First-principles data

A surface Ru atom (bonded to 9 Ru, and to N of the adsorbate; 0.1 Å above the adsorbate-free surface's top heavy atom) beside reacted SiMe3(NHSiMe3) (split into C5H16NSi2 (on Ru) and CH3 (on Ru)) on bare Ru(0001) (coverage 0.99 per nm²) was studied in RPBE ΔSCF on r2SCAN+rVV10 geometries (remark: its lab check passed, but had no case like this; other products may be lower), where its Ru 3d5/2 XPS peak position on a Fermi-referenced binding-energy scale calibrated with one measured line equals 279.84 eV and its ΔE_B(Ru 3d5/2) relative to the substrate line equals -0.16 eV.

Within rev-vdW-DF2//r2SCAN+rVV10, the reaction O-H* + HfCp2Me2 → O-Hf(C5H5)Me2* + CpH (HfCp2Me2 = bis(cyclopentadienyl)dimethylhafnium) on amorphous Al2O3 with 7.2 OH per 100 Å² of surface (slab cell with a surface area of 1.11 nm²) (remark: not checked against measurements; one patch of a glass that a learned potential made; the slab has a lower form) is found to have a reaction energy to the adsorbed products, relative to the separated reactants of -1.14 eV, a reaction energy between isolated reactants and isolated products of -0.48 eV, a reaction energy from the separated reactants to the separated products, with the surface annealed of -0.64 eV and a by-product desorption energy of 0.66 eV.

The band of the rock of CH3 bonded to Si (mixed with the motion of the slab's own bonds; the higher in wavenumber of 2 such; 3 modes per cell) at the reacting site after the step C-H* + SiMe3(NMe2) → C-SiMe3* + HNMe2 on (111)-oriented diamond with hydrogen termination (one H per topmost C) (A_cell = 0.9 nm²) was studied in r2SCAN+rVV10 (remark: the product may have lower forms; less sure, as it couples to atoms that were held), where its intensity-weighted mean harmonic frequency equals 856 cm-1.

Within PBE0-D3(BJ) on r2SCAN+rVV10 geometries, the reaction Hf-O + H2O → Hf-OH + H-O of one molecule with one Hf-O bond in amorphous HfAl2O5 (at one 2.07 Å bond picked for a low transition state, with the attacked Hf bonded to 7 O, and the leaving O to 2 Al and 1 Hf at angles of 103° and 104° to the bond) (remark: barely checked against measurements; a learned potential made the glass; other bonds change too; probably about 0.2 eV too low, to judge by coupled cluster on molecules; the search is unsure in glasses with a metal; the attacked bond doesn't fully break; includes a lasting rearrangement of the glass) is found to have a relative TS energy ΔE_TS (w.r.t. the gas-phase reactant and guest-free glass) of -0.05 eV.

Within DD-PBE0 on HSE06 geometries, a zinc divacancy (VZn–VZn) in InGaZnO4 in P2/m (Ga and Zn ordered in rows, charge -1, spin 1/2, about C1 symmetry, nucleus: In with 6 O at 2.07 to 2.30 Å, 3.9 Å from the atom with the most spin) is found to have a C_Q(¹¹⁵In) of -249 MHz and a Voronoi atomic spin population ρ of 0.000 electrons.

initially bare Ag(111), after adsorbing 6.9 I per nm² (0.86 nm² cell) was studied in r2SCAN+rVV10 (remark: a rebuilt layer, which a real surface needn't reach), where its initial-state mean Bader charge of the surface silver atoms that go on to bond 2 added I equals -0.02 e, its mean atoms-in-molecules (AIM) Bader charge after the modification for surface Ag having 2 added I in its coordination shell equals 0.13 e, its average initial length of the Ag–Ag back bonds left unbroken by the modification, for surface Ag atoms that bond to 2 added I equals 2.881 angstrom and its mean Ag–Ag back-bond length after modification, intact back bonds of surface Ag bonded to 2 added I equals 2.885 angstrom.

Within ωB97M-V//r2SCAN+rVV10, BuOH adsorbed on amorphous SiO2 with 4.1 Si-CH3 per nm² (coverage 0.69 per nm², intact) (remark: not checked against measurements; one small patch, and a learned potential made the glass) is found to have an E_ads (negative for stable adsorption) of -0.66 eV.

Within RPBE, Mo substitution for Cu at the (101)[010] symmetric tilt GB in CuAl2 (θ phase) (A = 0.92 nm² per solute) (remark: not checked against measurements; a lower structure of the clean boundary exists; the solute relaxes over 1 Å off that site) is found to have a lowest segregation energy, referenced to a substitutional site in bulk CuAl2 (negative values favour segregation) of -0.01 eV.

gaseous Ru(PF3)3 (name: tris(trifluorophosphine)ruthenium) was studied in ωB97M-V without VV10//ωB97X-D3(BJ) (remark: a ground state's spin is unsure), where its electric dipole moment equals 2.37 D.

Within scalar-relativistic LDA, an isolated pair of neutral S and Ca atoms (lowest electronic state found, relative to the separate atoms) (remark: not checked against measurements) is found to have an interaction potential at an internuclear distance of 1.6 Å of 3.646 eV, an interaction potential at an internuclear distance of 1.8 Å of -1.541 eV and an interaction potential at an internuclear distance of 2 Å of -3.899 eV.

Within RPBE//rev-vdW-DF2, the elementary step SiF3* + * → SiF2* + F* on Mo(110) (remark: not checked against measurements) is found to have a reaction energy with each species adsorbed separately of 0.32 eV.

Within HSE06-D3(BJ)//r2SCAN+rVV10 with a ωB97M-V cluster correction, the etch step (*N)2(*NH)SiF + HCl(g) + NH3(g) → (*N)2SiClF···*NH2 + NH3(g) (HCl adding across the Si-N back bond (to *NH), with NH3 as the proton's relay) on β-Si3N4(0001) with 6.0 NH2 and 6.0 NH per nm² (1.50 nm² cell) (remark: not checked against measurements) is found to have a ΔE_rxn with reactants and products at infinite separation of 0.81 eV, an energy of the adsorbed products relative to the separated reactants of 0.40 eV and a desorption energy of the gas-phase product of 0.41 eV.